DFT results

Q: What does DD-PBE0 on HSE06 geometries give for Mo on Sn's site in rutile SnO2 (P42/mnm) (charge +1, spin 1/2, about D2h symmetry, nucleus: Mo with 6 O at 1.94 to 1.99 Å, part of the defect and with the most spin) (remark: not checked against measurements; the sign means little, as η is near 1)?
A: The CQ(⁹⁵Mo) is -5.14 MHz.

Q: What does DD-PBE0 on HSE06 geometries give for interstitial molybdenum in sapphire (Al2O3) (charge +1, spin 1/2, about Ci symmetry, nucleus: Mo with 6 O at 2.12 to 2.14 Å and 2 Al at 2.26 Å, part of the defect and with the most spin) (remark: not checked against measurements)?
A: The CQ(⁹⁵Mo) is -7.08 MHz.